Computed values

VWMoSi6(100) slab in Fmm2, orthorhombic, film thickness 6.7 Å; GGA-PBEsol; mean distance to the nearest neighbour: 2.519 Å; distance between the film's outermost nuclei: 4.566 Å; shortest distance between two atoms: 2.487 Å
CuPt-ordered GaP0.5As0.5(11-20) slab in R3m, rhombohedral, film thickness 3.9 Å; PBEsol+D3(BJ); electron affinity: 3.59 eV